DFT (PBEsol) predicts that the (11-20) surface of trigonal ordered Sc0.5In0.5N [#156] (d_slab = 5.3 Å) has an electron affinity χ of 3.55 eV.

DFT (LDA) predicts that orthorhombic ordered Al0.5Ga0.5P [#59] has a density of electronic states g(E) within roughly 0.2 eV on either side of the Fermi level of 0.444 states/eV per atom.

r2SCAN+D4 predicts that tetragonal ordered Mg0.5Cd0.5O [#123] (remark: doubtful: it includes the strain energy of another functional's geometry) has a mixing energy relative to CdO and MgO in the Fm-3m structure of 169.8 meV atom⁻¹.

DFT (PBEsol) gives rhombohedral Nb2CN [#166] a density of electronic states g(E) within roughly 0.4 eV on either side of the Fermi level of 0.330 states/eV per atom.

When K2HfCl6 (Fm-3m) is measured, the formation enthalpy is -1957 kJ/mol (298 K). DFT (r2SCAN) predicts that K2HfCl6 [Fm-3m] has a ΔHf of -2.25 eV per atom.

DFT (PBE) predicts that a neutral Al vacancy (site 4 of 4) in NiCu2Al3 [P2/m] (24-atom cell) has a density of electronic states g(E) within roughly 0.4 eV on either side of the Fermi level of 0.270 states/eV per atom.

DFT (PBE) predicts that a Sn-on-Ga substitution in cubic ordered In0.75Ga0.25As [#215] (substitution level 1/4) (remark: doubtful) has a ΔE_sub of 0.81 eV.

DFT (PBEsol) gives a neutral C-on-Si antisite defect (site 2 of 4) in orthorhombic Si6C5Ge [#25] (relative to the pure elements, supercell of 48 atoms) a defect formation enthalpy ΔHf of 2.26 eV.

DFT (PBEsol) gives Zn substituting for Co in CoNi3Si4 [R3] (1 in 4) a density of electronic states g(E) within roughly 0.4 eV on either side of the Fermi level of 0.379 states/eV per atom.

DFT (PBE) predicts that In3PAs2 [P3m1] has a ΔHf of -0.25 eV per atom.

DFT (LDA) gives a neutral Y vacancy in LiYCu4 [F-43m] (24-atom cell) a density of electronic states g(E) within roughly 0.4 eV on either side of the Fermi level of 0.494 states/eV per atom.

WC predicts that Mo3WSi8 [Immm] has a density of electronic states g(E) within roughly 0.4 eV on either side of the Fermi level of 0.127 states/eV per atom.